Crystal	Space group	System	Theory	Result
HgZnSe2	P-4m2	at 1.5 GPa	HLE17	calculated lowest direct band-gap energy E_dir 0.820 eV
TiTa2N3	Amm2	-	HISS+SOC	near-Fermi-level density of states (DOS, window half-width ≈ 0.2 eV) 0.315 states/eV per atom
GaSrP	P4/nmm	at the lattice parameters of SrSnP	vdW-DF-cx	near-Fermi-level density of states (DOS, window half-width ≈ 0.2 eV) 0.202 states/eV per atom
ordered Al0.75Ga0.25N	Pm-3m	-	DFT (r2SCAN)	highest Γ-point phonon frequency of the simulation cell 710.3 cm⁻¹; ΔH_mix relative to AlN (Fm-3m) and GaN (Fm-3m) 32.98 meV/atom
ZnPt2Cu	I-4m2	-	PET-OMat-S (machine-learned potential)	volume per atom 14.4 Å³ per atom
Pd3V2Nb	P4/mmm	-	rVV10	near-Fermi-level density of states (DOS, window half-width ≈ 0.2 eV) 0.997 states/eV per atom
Y4InAl2N7	R3m	-	PBEsol0	calculated lowest direct band-gap energy E_dir 3.097 eV
Pt5Ta	C2/m	-	hybrid DFT (HSE06)	E_f -0.66 eV/atom